{"compound": "YBaTeSeH", "space_group": "Pmmm", "method": "PBEsol", "mixing enthalpy with respect to P4/mmm BaYSe₂H and P4/mmm BaYTe₂H [meV per atom]": 23.93}